Simulation summary

Bi2AsS in #166 was studied in N12, where its DOS near EF (about ±0.2 eV) equals 0.387 states/eV per atom and its mean Fermi velocity ⟨vF⟩ equals 8.805 10⁵ m/s. UAsSe in #129 was studied in mBEEF, where its DOS near EF (about ±0.2 eV) equals 0.801 states/eV per atom, its spin polarisation near the Fermi level equals 84.04 % and its max. atomic spin moment ms equals 2.540 μ_B. Measurements on it find an ordered moment of 1.36 μB (for U, neutron diffraction). TiTaGe2Si2 in #22 was studied in HSE06, where its DOS near EF (about ±0.2 eV) equals 0.242 states/eV per atom, its Hill shear modulus equals 122.3 GPa, its Hill-averaged Young's modulus equals 293.4 GPa, its VRH Poisson's ratio equals 0.200, its polycrystalline longitudinal sound velocity equals 6.395 km s⁻¹ and its aggregate shear-wave velocity VS equals 3.916 km s⁻¹. UNi2Ge2 in #139 was studied in PBEsol+SOC (remark: not the ground state), where its DOS near EF (about ±0.2 eV) equals 1.558 states/eV per atom, its max. atomic spin moment ms equals 1.304 μ_B and its magnitude of the largest atomic orbital magnetic moment equals 2.207 μ_B. Ca3Ag2Ga in #123 (-1% biaxial strain in the (100) plane) was studied in HSE06, where its DOS near EF (about ±0.2 eV) equals 0.575 states/eV per atom, its total energy per atom referenced to zero strain equals 1.289 meV per atom and its average in-plane normal stress (+ tensile, − compressive) equals -0.692 GPa. Within HSE06, V2Pt3 in Cmcm (on the lattice of V2Ni3) is found to have a DOS near EF (about ±0.2 eV) of 0.524 states/eV per atom. IrRuZnGa in F-43m (-2% biaxial strain in the (110) plane) was studied in LDA, where its DOS near EF (about ±0.2 eV) equals 0.910 states/eV per atom and its mean Fermi velocity ⟨vF⟩ equals 4.422 10⁵ m/s. FeAlSi2 in Cmcm (+4.5% uniaxial strain along [001]) was studied in LDA, where its DOS near EF (about ±0.2 eV) equals 0.390 states/eV per atom. Ru7Ag in #42 (on the lattice of Co7Ag) was studied in r2SCAN, where its DOS near EF (about ±0.2 eV) equals 0.786 states/eV per atom. Within LDA, Yb2AgAuIn4 in #38 (+3% uniaxial strain along [010]) is found to have a DOS near EF (about ±0.2 eV) of 0.347 states/eV per atom. Within mBEEF, Mg4NiSTe4 in I-4 is found to have a DOS near EF (about ±0.2 eV) of 0.427 states/eV per atom, a spin polarisation near the Fermi level of -99.88 % and a max. atomic spin moment ms of 1.249 μ_B. ZrLiGe in #139 was studied in OFR2, where its DOS near EF (about ±0.2 eV) equals 0.380 states/eV per atom. NbWMoS6 in #156 (+3% uniaxial strain along [11-20], other dimensions held) was studied in GFN1-xTB (tight binding) (remark: doubtful: it relaxed to a cell whose proportions differ from the given one's by over 8%), where its DOS near EF (about ±0.2 eV) equals 0.514 states/eV per atom, its total energy per atom referenced to zero strain equals 7.116 meV per atom and its axial stress under uniaxial loading (tensile positive) equals 4.247 GPa. Within r2SCAN, RhPtAg2Al4 in P4mm is found to have a DOS near EF (about ±0.2 eV) of 0.319 states/eV per atom. NbMo3CN3 in P3m1 (+0.8% biaxial strain in the (0001) plane) was studied in LDA, where its DOS near EF (about ±0.2 eV) equals 0.353 states/eV per atom. Ta5CoSi2 in #115 was studied in optB86b-vdW, where its DOS near EF (about ±0.2 eV) equals 0.688 states/eV per atom. LaIBr in #11 was studied in HSE06+D3(BJ), where its DOS near EF (about ±0.2 eV) equals 0.479 states/eV per atom. Ni3AgSn2Sb in #8 (+3% biaxial strain in the (100) plane, other dimensions held) was studied in r2SCAN, where its DOS near EF (about ±0.2 eV) equals 0.445 states/eV per atom, its total energy per atom referenced to zero strain equals 22.04 meV per atom and its average in-plane normal stress (+ tensile, − compressive) equals 6.257 GPa. Within r2SCAN-L, Mn2CoAl3 in P4/mmm (+1.5% biaxial strain in the (001) plane) is found to have a DOS near EF (about ±0.2 eV) of 0.436 states/eV per atom, a spin polarisation near the Fermi level of -27.45 % and a max. atomic spin moment ms of 2.412 μ_B. Within HSE06, BePbPSb in #9 (on the lattice of BeSnPSb) is found to have a DOS near EF (about ±0.2 eV) of 0.038 states/eV per atom. Within r2SCAN, TaRh2Al in P4/mmm (-3% uniaxial strain along [110]) is found to have a DOS near EF (about ±0.2 eV) of 0.463 states/eV per atom, a mean Fermi velocity ⟨vF⟩ of 6.382 10⁵ m/s, a total energy per atom referenced to zero strain of 9.653 meV per atom and an axial stress under uniaxial loading (tensile positive) of -7.001 GPa. LaCuPb in #186 was studied in HSE06, where its DOS near EF (about ±0.2 eV) equals 0.141 states/eV per atom. Within r2SCAN, PtPdHgIn in #47 (at 12 GPa) is found to have a DOS near EF (about ±0.2 eV) of 0.393 states/eV per atom and a mean Fermi velocity ⟨vF⟩ of 7.347 10⁵ m/s. AuSbO2 in #166 was studied in MS0, where its DOS near EF (about ±0.2 eV) equals 0.767 states/eV per atom and its mean Fermi velocity ⟨vF⟩ equals 3.859 10⁵ m/s. ZrPd4Au4 in I4/mmm was studied in r2SCAN, where its DOS near EF (about ±0.2 eV) equals 0.247 states/eV per atom. CuZnO2 in Pmmn was studied in PBEsol, where its DOS near EF (about ±0.2 eV) equals 0.719 states/eV per atom. Within r2SCAN, Pd8TeSe in C2 is found to have a DOS near EF (about ±0.2 eV) of 0.655 states/eV per atom. NiAs-type NbS in P63/mmc was studied in HSE12, where its DOS near EF (about ±0.2 eV) equals 0.475 states/eV per atom and its mean Fermi velocity ⟨vF⟩ equals 7.514 10⁵ m/s. Within optPBE-vdW, Mo2Ga2C in #194 (+1.6% uniaxial strain along [0001]) is found to have a DOS near EF (about ±0.2 eV) of 0.429 states/eV per atom, a total energy per atom referenced to zero strain of 3.164 meV per atom and an axial stress under uniaxial loading (tensile positive) of 3.938 GPa. OsRuRh8 in P2/m (-2% biaxial strain in the (100) plane) was studied in OFR2 (remark: doubtful: the average over energy may be far from the value at the Fermi level itself, and can even change the other way), where its DOS near EF (about ±0.2 eV) equals 1.134 states/eV per atom. TiCo4Al3 in #123 (+2.4% biaxial strain in the (110) plane) was studied in PBEsol, where its DOS near EF (about ±0.2 eV) equals 0.571 states/eV per atom, its total energy per atom referenced to zero strain equals 13.57 meV per atom and its average in-plane normal stress (+ tensile, − compressive) equals 7.710 GPa. Within HLE17, ScFe2CoC in P4/mmm is found to have a DOS near EF (about ±0.2 eV) of 1.094 states/eV per atom, a spin polarisation near the Fermi level of -53.62 % and a max. atomic spin moment ms of 2.468 μ_B.